InAu2Sb (R-3m) by PBEsol => near-Fermi-level density of states (DOS, window half-width ≈ 0.2 eV) 0.436 states/eV per atom, average v_F 11.07 10⁵ m/s
palladium monotelluride (PdTe) (R-3m), neutral vacancy on the Te sublattice, periodic cell with 28 atoms by rVV10 => near-Fermi-level density of states (DOS, window half-width ≈ 0.4 eV) 0.586 states/eV per atom
Ca3Ga4Si2, (110) film, about 8 Å thick (on the ordered crystal's own axes), with Li for the outermost Ca by r2SCAN => WF 3.99 eV
Ba2AgZn3 (Fmmm), Li-for-Ag substitution, site fraction 1/4 by r2SCAN => unit-cell parameter a 9.017 angstrom, b 9.407 angstrom, c-axis lattice parameter 16.30 angstrom, average nearest-neighbor distance at the 3-coordinate dopant site 2.822 angstrom, per-atom volume change ΔV/V_0 0.948 %
HfTi2N (Cmmm), (100) face, film 9.1 angstroms in thickness by r2SCAN => average nearest-neighbor distance 2.101 angstrom, slab thickness d between the centres of the outermost atoms 7.095 angstrom, smallest interatomic separation 2.048 angstrom
TiGaF6 (R-3) by TM => near-Fermi-level density of states (DOS, window half-width ≈ 0.4 eV) 0.362 states/eV per atom, spin polarisation in the vicinity of the Fermi level 99.94 %, highest spin moment of any atom 0.891 μB
chalcopyrite copper gallium telluride (I-42d), Li-for-Ga substitution, site fraction 1/8 by r2SCAN => unit-cell parameter a 6.004 angstrom, c-axis lattice parameter 12.11 angstrom, average nearest-neighbor distance at the 4-coordinate dopant site 2.673 angstrom, per-atom volume change ΔV/V_0 -0.220 %
Ti3Mo2Co (P4/mmm) by r2SCAN => unit-cell parameter a 3.099 angstrom, c-axis lattice parameter 9.325 angstrom
TlNbOBr4 (C2), sheet, 1 layer by HSE06 => computed lowest direct bandgap 2.368 eV
Ca2LaSbO6 (P21/c), (001) face, film 8.2 angstroms in thickness by r2SCAN+D4 (remark: doubtful: the cells may differ in a second way, such as a distortion that only some of them made, so their differences needn't come from the stated change) => electron affinity (EA) 1.15 eV
Ti3WRu4 (R-3m), neutral antisite Ru on the Ti sublattice (site 2 of 2), 32-atom simulation cell, with respect to the elemental phases by HSE06 (remark: doubtful: it includes the strain energy of another functional's geometry) => defect formation enthalpy ΔH_f 1.62 eV
ZnGePAs (Cc), (010) face, film 11.8 angstroms in thickness by HSE06 => average nearest-neighbor distance 2.347 angstrom, slab thickness d between the centres of the outermost atoms 10.58 angstrom, smallest interatomic separation 2.213 angstrom